Computed values

CuZr₂P in Amm2, No. 38 / DFT-PBEsol / VRH Poisson's ratio: 0.259 / longitudinal wave velocity of the polycrystalline aggregate: 6.350 km s⁻¹ / polycrystalline shear wave velocity: 3.622 km s⁻¹ / Debye temperature (elastic): 469.4 K
hexagonal tungsten carbide in P6̄m2, No. 187, +4.5% shear strain between [0001] and [11-20] / DFT (LDA) / electronic DOS in a window of about ±0.2 eV centered on the Fermi energy: 0.158 states/eV per atom / average Fermi velocity: 5.301 10⁵ m/s
TaTiN2 in Pmn21 / DFT-PBEsol / Debye temperature (elastic): 391.6 K
Ru₃Zr₅ in P4/mmm, No. 123, -2.25% uniaxial strain along [110], other dimensions held / DFT-PBEsol (remark: without LO-TO splitting) / highest Γ-point phonon frequency: 252 cm-1